Simulation summary

Formula & Symmetry & System & Theory & Remark & Result & lab value \\
\hline
Ge$_2$SiN$_4$ & #11 & O-for-N substitution (site 2 of 4), 12.5% O & r2SCAN meta-GGA & - & lattice constant a 7.915 Å; lattice constant b 3.048 Å; lattice constant c 7.985 Å; mean distance from the doped site to its 3 nearest neighbours 1.907 Å; change in volume per atom 3.195 % & - \\
MnFePtNi$_9$ & #38 & - & DFT (PBEsol) & - & density 10.44 g/cm³; mean distance to the nearest neighbour 2.457 Å; lattice constant a 3.524 Å; lattice constant b 5.008 Å; lattice constant c 15.04 Å; mean distance from Mn to its 12 nearest neighbours 2.492 Å & - \\
Ta$_2$Nb$_3$VN$_6$ & #156 & O-for-N substitution (site 6 of 6), 16.7% O & r2SCAN meta-GGA & - & lattice constant a 2.927 Å; lattice constant c 17.25 Å; mean distance from the doped site to its 6 nearest neighbours 2.284 Å; change in volume per atom 1.676 % & - \\
WMoP₂Cl₂ & #156 & neutral missing phosphorus atom (VP) (next to 3 Mo), supercell size: 24 atoms & DFT (PBE) & - & computed gap between filled and empty levels 0.000 eV & - \\
Ta$_2$NbWAl$_{12}$ & #47 & Cd-for-Al substitution (site 1 of 6), 1 in 24 & DFT-LDA & - & density of states within about 0.4 eV of the Fermi level 0.200 states/eV per atom & - \\
CsNiCl3 & P63/mmc & Cu substituting for Ni, 16.7% Cu & r2SCAN meta-GGA & - & net spin moment of the cell 11 μB; largest spin moment on one atom 1.578 μB & - \\
Zr4H7O & P-43m & Sc substituting for Zr, 1 in 8 & DFT (PBEsol) & doubtful: it includes the strain energy of another functional's geometry & substitution energy -0.66 eV & - \\
face-centered cubic Ru (110) & - & 5.3 Å film & optB86b-vdW & - & computed band gap 0.00 eV & bulk Ru (hexagonal, P63/mmc): band gap 0 eV (a metal, no gap) \\
Si$_2$CGe & #156 & - & DFT-LDA & - & density of states within about 0.4 eV of the Fermi level 0.210 states/eV per atom & - \\
cubic LuH$_2$ (111) & - & 5.8 Å film & r²SCAN+D3(BJ) & - & work function 2.66 eV & - \\
Ge$_6$Si$_3$C & #8 & - & DFT (PBE) & doubtful: it includes the strain energy of another functional's geometry & energy of formation 0.24 eV/atom & - \\
alpha-GeTe & R3m & (11-20) surface, 8.4 Å film & HSE06@PBE & - & computed band gap 1.13 eV & bulk GeTe (R3m): optical gap 0.8 eV (crystalline, approximate absorption edge, probably Burstein-shifted above the true gap) \\